compound	symmetry	system	theory	remark	result	observed
ScIn₂Al₃Mg₃O₁₂	Cm	-	LAK	doubtful: it includes the strain energy of another functional's geometry	mixing energy relative to InAlMgO₄ and ScAlMgO₄ in the R3m structure 9.261 meV per atom	-
W₂NbS₄Se₂	Cm	free-standing 2D crystal, 1 layer	PBE+D3(BJ)	-	average nearest-neighbor distance 2.447 Å; distance between the outermost atomic planes 3.369 Å; a 3.261 Å; unit cell dimension b 16.97 Å	-
NiRu3GeSi	Pmn21	-	LDA	-	theoretical band-gap energy 0.00 eV	-
D023 ZrAl₃(100) slab	I4/mmm	8.0 Å film	r2SCAN	-	work function Φ 4.32 eV	ZrAl3 (phase not stated): work function = 3.31 eV (1400 K, approximate)
GaP(110) slab	-	5.8 Å film	vdW-DF-C09	doubtful: it includes the strain energy of another functional's geometry	γ_surf 1.07 J m-2	surface energy = 1.5 J/m² (single crystal, (110) face, indentation bend fracture)
InAl2P2As	P3m1	(11-20) surface, 8.0 Å film	GLLB-SC	-	theoretical band-gap energy 2.48 eV	-
ZrTiInN	P-6m2	Pb substituting for In (next to 6 In and 6 Ti), 1 in 8	r2SCAN	-	energy of substitution 0.62 eV	-
Nb2C	P-3m1	(11-20) surface, 7.8 Å film	PBE	-	γ_surf 2.97 J m-2	-
ordered Mg₀.₅Zn₀.₅SnO₃	R3	Sn(Zn) (q = 0) defect, 40-atom cell, from the pure elements	PBEsol	-	defect formation enthalpy ΔH_f 1.77 eV	-
SnTiS₄	P-3m1	substitutional vanadium on the Ti site, 1 in 4	PBE+D3(BJ)	-	maximum spin magnetic moment on a single atom 0.974 μ_B	-
NbSi₂C₃	P3m1	N(C) defect (next to 1 Nb and 3 Si), 1 in 12	r2SCAN	-	N(E) within ~0.4 eV of E_F 0.328 states/eV per atom	-
Heusler Ni2MnSb	Fm-3m	-	LDA	-	N(E) within ~0.4 eV of E_F 0.630 states/eV per atom; spin polarisation near the Fermi level -12.73 %; maximum spin magnetic moment on a single atom 3.449 μ_B	-
MoNiSi	F-43m	(110) surface, 7.9 Å film	PBE	-	average nearest-neighbor distance 2.383 Å; slab thickness d between the centres of the outermost atoms 5.951 Å; minimum nearest-neighbour distance 2.327 Å	-
Hg2SeTe	P3m1	-	LDA	-	enthalpy of formation -0.14 eV per atom	-
AuCuAl₄	I422	-	PET-OMAD-S (machine-learned potential)	-	enthalpy of formation -0.20 eV per atom	-
TiSiO₄	P2	-	rigid-ion Morse (force field)	-	K_0 18 GPa	-